DFT results

Formula, Space group, System, Theory, Remark, Result
tetragonal Y4P3Se, "I4/mmm, No. 139", "neutral phosphorus self-interstitial, periodic cell with 32 atoms", PBEsol, -, density of electronic states g(E) within roughly 0.4 eV on either side of the Fermi level 0.259 states/eV per atom
Zn2Cd3MgS6, -, "(10-10) film, ~12 Å slab cut parallel to the {11-20} planes of the hexagonal parent structure", HSE06, -, theoretical band-gap energy 3.26 eV
Bi2O2Se, I4/mmm, "Be substituting for Bi, 1 in 10", LDA, doubtful, total spin magnetic moment of the cell 0.006 Bohr magnetons; largest on-site spin moment 0.000 Bohr magnetons
hexagonal Cd3S2Te(10-10), "P6_3mc, No. 186", thickness t = 3.7 Å, HSE06, -, theoretical smallest valence-to-conduction band gap at the same k-point 2.222 eV
monoclinic HfSnGe2O7, "C2, No. 5", "gallium substituting for germanium, 25% Ga-doped", SCAN+rVV10, -, theoretical largest spacing between adjacent energy levels near the Fermi level 1.659 eV; theoretical HOMO-LUMO energy gap ΔEHL 0.118 eV
hexagonal Mn3Ge(10-11), "P6_3/mmc, No. 194", thickness t = 12.0 Å, PBEsol, doubtful, mean nearest-neighbour distance 2.446 Å; slab thickness between the outermost nuclei 11.21 Å; minimum atomic pair distance r_min 2.373 Å
rhombohedral Ti4ZrN2, "R-3m, No. 166", "neutral zirconium vacancy, pure-element reservoirs, 28-atom supercell", BLYP, doubtful: it includes the strain energy of another functional's geometry, E_form 0.65 eV
monoclinic Pd7Fe5, "C2/m, No. 12", -, r2SCAN, -, density of electronic states g(E) within roughly 0.4 eV on either side of the Fermi level 0.648 states/eV per atom; spin polarization near the Fermi level -57.53 %; largest on-site spin moment 3.442 Bohr magnetons
Ga7AlN5As3, P3m1, "Sn substituting for Ga (next to 1 N), 1 in 14", PBEsol, -, density of electronic states g(E) within roughly 0.4 eV on either side of the Fermi level 0.091 states/eV per atom
Ba2ScO4, I4/mmm, "(001) surface, 13.2 Å film", r²SCAN+rVV10, -, density of electronic states g(E) within roughly 0.2 eV on either side of the Fermi level 1.213 states/eV per atom
rhombohedral AlGa6P7, "R3m, No. 160", -, PBEsol, -, theoretical largest spacing between adjacent energy levels near the Fermi level 1.442 eV; theoretical HOMO-LUMO energy gap ΔEHL 1.442 eV
hexagonal In6CuSb2(10-10), "P-62m, No. 189", thickness t = 13.6 Å, LDA, -, density of electronic states g(E) within roughly 0.2 eV on either side of the Fermi level 0.462 states/eV per atom
Pt3Ag2, I4/mmm, "(101) surface, 8.3 Å film", SevenNet-l3i5 (machine-learned potential), -, surface energy 1.39 J/m2
Ru4AuAl5, P4/mmm, -, HSE06, -, density of electronic states g(E) within roughly 0.2 eV on either side of the Fermi level 0.282 states/eV per atom
YWC2, Pnma, "(110) surface, 5.8 Å film", PET-OMat-S (machine-learned potential), -, surface energy 2.15 J/m2
half-Heusler BiPdYb, -, "neutral ytterbium self-interstitial, pure-element reservoirs, 24-atom supercell", PBEsol, -, E_form -0.79 eV